DFT results

r²SCAN run on Zr2Co2Au [P4/mbm, no. 127] finished: V_zz(Zr) = 5.30 ×10²¹ V/m², Zr-site field-gradient asymmetry parameter = 0.38, unsigned quadrupole coupling constant (QCC) of Zr = 22.6 MHz, highest-frequency Zr NQR line = 6.59 MHz, V_zz(Co) = 3.83 ×10²¹ V/m², Co-site field-gradient asymmetry parameter = 0.81